First-principles data

crystal  space group  case  functional  remark  result
amorphous In-Ga-Zn-O (In:Ga:Zn = 2:2:1)  -  O atom (bonded to 1 In and 2 Ga at 1.81 to 2.09 Å), non-defective cell, melt-quench realization 2  DFT (r2SCAN)  such values missed their lab check; a learned potential made the glass  ¹⁷O quadrupolar coupling constant C_Q 5.12 MHz; electric field gradient asymmetry parameter 0.75
p(2×1)-O/Mo(110) (0.5 ML, threefold hollow)  -  surface Mo atom (bonded to O and 10 Mo, and to C and In of the adsorbate; 1.1 Å below the adsorbate-free surface's top heavy atom) beside reacted InMe3 (split into CH3In (on Mo) and 2 × CH3 (on Mo)), adsorbed at an areal density of 0.89/nm²  PBEsol ΔSCF on r2SCAN+rVV10 geometries  its lab check passed, but had no case like this; other products may be lower  Mo 3d5/2 core-level binding energy relative to EF (calibrated against one experimental peak) 228.04 eV; Mo 3d5/2 binding energy shift relative to the substrate peak 0.15 eV
gas-phase NH3⁺ formation via e⁻ + Rh(CO)(NH3) → Rh(CO) + NH3⁺ + 2e⁻  -  -  r2SCAN-D4//ωB97X-D3(BJ)  not checked against measurements  thermochemical threshold Eth(0 K) 11.36 eV
pair of neutral H and Se atoms in vacuum  -  classical trajectories on the repulsive branch of the lowest potential curve found, Se impinging on stationary H, laboratory impact energy  scalar-relativistic r2SCAN  not checked against measurements  nuclear stopping cross section per target atom at a projectile energy of 7934 eV 179 eV Å²; nuclear stopping cross section per target atom at a projectile energy of 23803 eV 233 eV Å²; nuclear stopping cross section per target atom at a projectile energy of 79344 eV 273 eV Å²; nuclear stopping cross section per target atom at a projectile energy of 238033 eV 260 eV Å²
bixbyite In2O3  Ia-3  S on O's site, net spin 0 μB at charge +6 and 1 μB at charge +5  DD-r2SCAN  it has rearranged away from the named sites; the same atoms are lower as another defect; one charge is never the lowest (negative U); an unsure charge correction  (6+/5+) thermodynamic transition level above the valence band edge 1.91 eV; (6+/5+) thermodynamic transition level below the conduction band edge 1.61 eV
Be,O-codoped wurtzite GaN with 8.33% of the cation sites occupied by Be and 8.33% of the anion sites by O  -  stress-free, Ga44Be4N44O4 SQS supercell, one configuration  DFT (LDA)  not checked against measurements  cell parameter a 3.125 angstrom; unit-cell edge c 5.088 angstrom
splitting of the silicon–nitrogen bond of Si(OH)2-NH in the Si(OH)2NH(SiH2NH)3 ring, a molecular model of silicon nitride, through H3O⁺-mediated acid hydrolysis in water  -  with 3 extra explicit water molecules and 1 M etchant, via an associative route  LC-ωPBE-D3(BJ)/SMD//B3LYP-D4  this method missed its lab check; ωB97M-V's Si-N barriers are far below those from measured etch rates  effective activation Gibbs energy at 25 °C (maximum rise above the lowest preceding minimum, reactants included) 41.9 kJ/mol; log10 of the pseudo-first-order Eyring rate constant per bond in s⁻¹ at 25 °C and 1 mol/L etchant 5.5
amorphous InGaZnO4 of low density (4.75 g/cm³)  -  O atom (bonded to 3 In; 3.45 Å from the defect) at interstitial H (charge -1; as H on metal; nearest metals Ga at 1.6 Å, In at 2.2 Å, Zn at 3.5 Å, Zn at 3.8 Å and In at 4.0 Å)  HSE06 on r2SCAN geometries  such values missed their lab check; a learned potential made the glass; usually not the lowest form at this charge  ¹⁷O quadrupolar coupling constant C_Q 3.83 MHz
Si–C bond cleavage by aqueous F⁻ in the low-k organosilicate cluster model SiF3-CH3  -  with 4 extra explicit water molecules and 1 M etchant, via an associative route  DLPNO-CCSD(T)/CBS//B3LYP-D4 plus ωB97M-V/SMD solvation  this method missed its lab check  ΔG of the reactant complex vs. separated reactants (25 °C) 35.5 kJ/mol; free energy of intermediate 1 (adduct) at 25 °C with respect to the separated reactants -1.8 kJ/mol; ΔG‡(TS2) with respect to the separated reactants for Si–O bond formation at 25 °C 19.6 kJ/mol; ΔG of the second intermediate vs. separated reactants (adduct, 25 °C) 22.0 kJ/mol; Gibbs energy of the third transition state relative to the separated reactants (Si-C breaks and H transfer, 25 °C) 127.8 kJ/mol; Gibbs free energy of the product complex relative to the separated reactants at 25 °C -109.0 kJ/mol
hydroxylated hexagonal La2O3(0001), with 10.0 OH per nm²  -  reaction OH* + MeSO3H → O3SMe* + H2O (surface group's replacement), 1.20 nm² cell  ωB97M-V//r2SCAN+rVV10  not checked against measurements; the product isn't quite the equation's  reaction energy from separated reactants to separated products -1.77 eV; reaction energy excluding product desorption (separated reactants to adsorbed products) -1.83 eV; desorption energy of the gas-phase product 0.06 eV
amorphous Al2O3 with 7.2 F per nm²  -  F atom (bonded to Al of the surface) of intact adsorbed NF3, coverage 0.90 per nm²  PBEsol ΔSCF on r2SCAN+rVV10 geometries  not checked against measurements; one small patch, and a learned potential made the glass; the surface is metastable, as it has a lower form; partly dissociated, with a bond stretched by over 18%; at best metastable, as a reacted form is lower; less sure, as electrons probably drifted into a level that the hole pulls down  F 1s XPS chemical shift referenced to the F atom bonded to N in the free NF3 molecule -2.14 eV
gas-phase reaction BHI2 → BHI + I  -  -  a collision-limit estimate on ωB97M(2)//PBE0-D3(BJ) with Lindemann falloff  not checked against measurements  log k upper limit (base 10, k in s⁻¹) at 300 °C and 100 Pa N2 -19.2
gas-phase electron-impact dissociative ionization e + CoI(CO)2 → Co(CO)2⁺ + I + 2e  -  -  PBE0-D3(BJ)//ωB97X-D3(BJ)  not checked against measurements  thermochemical threshold Eth(0 K) 9.67 eV
dissociative attachment process e + PO2F → F⁻ + PO2 in the gas phase  -  -  PBE0-D3(BJ)//ωB97X-D3(BJ)  not checked against measurements  thermochemical threshold Eth(0 K) 1.78 eV
Si(100)-(2×1), with one OH and one H on each dimer, and every OH on the same side of the row  -  reaction aniline → NHPh* + H* (by N-H scission, opening one of the surface's Si-Si bonds), 1.18 nm² cell, gas at 10 Pa  transition-state theory on r2SCAN+rVV10  this method missed its lab check on sticking probabilities; the product can fall back, so it assumes a further step that takes 1 s; the saddle covers only part of the step  log10 of the net rate per site in s⁻¹ at 150 °C, for this reaction in the absence of competing ones -7.6; log10 of the net rate per site in s⁻¹ at 250 °C, for this reaction in the absence of competing ones -6.4; log10 of the net rate per site in s⁻¹ at 350 °C, for this reaction in the absence of competing ones -6.7; log10 of the net rate per site in s⁻¹ at 450 °C, for this reaction in the absence of competing ones -7.6
hydrogen interstitial defect in amorphous In-Ga-Zn oxide of metal composition In:Ga:Zn = 1:2:1  -  simulation cell of 171 atoms, sample ID 8, Fermi level at the conduction band bottom, energies vs. ½H2  HISS  a learned potential made the glass; not checked against measurements  minimum formation energy among the sites for charge +1 -0.78 eV; formation energy at the most stable site in charge state -1 (hydride only at charge -1) -0.59 eV
fluorine incorporated in place of oxygen in the amorphous Ga2O3 network  -  site: O, original coordination: 3 Ga (1.86, 1.89, 1.96 Å), Fermi level: CBM, reference states: ½F2 and ½O2  HSE06 (relaxed in HSE06)  a learned potential made the glass; not checked against measurements; one site in one model  formation energy at charge +1 0.40 eV
wurtzite ZnO alloyed with Li and Ga at 8.33% and 8.33% of the cation sites, respectively  -  σ = 0, monodomain, single SQS configuration, Zn40Li4Ga4O48  r2SCAN+rVV10  -  electronic (clamped-ion) part of the piezoelectric coefficient e33 -0.60 C m⁻²; e33, ionic part 1.92 C m⁻²; clamped-ion elastic constant C33 307 GPa
dissociative electron ionisation of an isolated MoO2ClI molecule giving neutral MoO2I, Cl⁺ and 2 outgoing electrons  -  -  PBE0-D3(BJ)//ωB97X-D3(BJ)  not checked against measurements  thermochemical threshold Eth(0 K) 17.20 eV
reaction Ru(C6H6)(chd)* → Ru(chd)* + C6H6* on Ru(0001) precovered with 5.0 O per nm²  -  1.59 nm² cell, chd: 1,3-cyclohexadiene  RPBE//rev-vdW-DF2  DFT didn't follow the whole path; the saddle is mainly another motion than the bond's breaking; the reactant is unbound in this method, so this means little  activation energy from the adsorbed reactant 1.69 eV
bare TiN(100)  -  etch step *Ti + *NH2 + HF(g) → *Ti-F + NH3(g) (HF turning NH2 into NH3; once the site has reacted with 2 HF), 1.16 nm² cell  rev-vdW-DF2//r2SCAN+rVV10  not checked against measurements; its electronic state is in doubt  E(adsorbed products) − E(separated reactants) -1.94 eV; desorption energy of the volatile product 1.35 eV
rock-salt AlN doped with 50 at.% Sc (cation basis)  -  stress-free, Al24Sc24N48 SQS supercell, one configuration  r2SCAN+rVV10  -  cell parameter a 4.291 angstrom
gas-phase reaction In(NEtMe)3 → In(NEtMe)2 + NEtMe  -  -  a collision-limit estimate on r2SCAN-D4//PBE0-D3(BJ)  not checked against measurements  log10 k∞ (s⁻¹), upper bound, 200 °C 0.1; log10 k∞ (s⁻¹), upper bound, 300 °C 3.7; log10 k∞ (s⁻¹), upper bound, 400 °C 6.1
amorphous In-Ga-Zn-O (In:Ga:Zn = 10:1:1)  -  In atom (bonded to 6 O; 2.55 Å from the defect) at interstitial H (charge +1; as a hydroxyl; nearest metals In at 2.5 Å, In at 2.6 Å, Zn at 2.8 Å, In at 3.1 Å and Ga at 3.3 Å)  HSE06 on r2SCAN geometries  such values missed their lab check, which had only other elements; a learned potential made the glass  ¹¹⁵In nuclear quadrupole coupling constant (C_Q) 134 MHz
H2O* + Cl* -> HCl* + OH* on Al/Sc-terminated Al3Sc (111)  -  -  harmonic transition-state theory on r2SCAN+rVV10//rev-vdW-DF2  the same calculation in rev-vdW-DF2 missed its lab check on barriers  200 °C forward rate constant per site at unit coverages, log10(k/s⁻¹) 2.6; 300 °C forward rate constant per site at unit coverages, log10(k/s⁻¹) 4.1; 400 °C forward rate constant per site at unit coverages, log10(k/s⁻¹) 5.1; log10 of the reverse reaction rate per site in s⁻¹ at unit coverages and 300 °C 8.7
ilmenite-type CdHfO3  -  stress-free  r2SCAN+rVV10  not checked against measurements; the ilmenite-type cell's phonons weren't tested  total energy referenced to the perovskite polymorph 56.4 meV per formula unit
dissociative electron ionisation of an isolated RhH(CO) molecule giving neutral Rh(CO), H⁺ and 2 outgoing electrons  -  -  CCSD(T)//ωB97X-D3(BJ)  not checked against measurements; some of this molecule's thresholds have a large triples correction  thermochemical threshold Eth(0 K) 16.48 eV
palladium in place of an ruthenium atom in amorphous Ru50Ta50  -  averaged over sites  RPBE on r2SCAN geometries  not checked against measurements; a learned potential made the glass; only 2 sites gave a value; sites were chosen for an easy hop of the host's atom  impurity–vacancy binding energy with a neighboring V_Ru (positive values mean attraction) 0.15 eV; energy barrier for hopping into an adjacent Ru vacancy 0.49 eV
hydrogen interstitial defect in amorphous In-Ga-Zn oxide of metal composition In:Ga:Zn = 3:2:1  -  H attached to both In (1.76 Å) and Zn (2.08 Å), 2.53 Å from the closest O, charge state q = -1  DFT (r2SCAN)  a learned potential made the glass; this method's wavenumbers just missed their lab check  highest-frequency H vibrational mode (harmonic) 1630 cm⁻¹; Bader charge of H -0.39 e
Al(CH3)2Cl···SiF2 reactant complex on the gas-phase insertion pathway to Al(SiClF2)(CH3)2  -  singlet state  PBE0-D3(BJ)//ωB97X-D3(BJ)  not checked against measurements  relative enthalpy at 298 K (vs. separated reactants) -82.2 kJ/mol
Al2Cu  I4/mcm  C-C pair (interstitial C), theta phase, 96-site supercell, carbon atoms separated by 3.16 Å and each adjacent to 5 Al, with 2 neighboring host atoms in common  DFT (r2SCAN)  not checked against measurements  pair binding energy (positive when binding is favorable) -0.272 eV
free-standing 1T-ZrS2 monolayer with As at the S site  -  -  rev-vdW-DF2  not checked against measurements  E_f (q = 0) vs. solid As and α-S 2.89 eV